First-principles data

compound & system & functional & remark & d_min(W-N) across the interface [angstrom] & d_min(W-Ti) across the interface [angstrom] \\
\hline
coincidence interface of W(001) with TiN(001) & lattices matched 8:9 by surface cells, in-plane rotation 45°, TiN lattice strained to fit by -0.2% and -0.2% & r2SCAN & an idealized interface; a lower structure may exist & 2.17 & 2.57 \\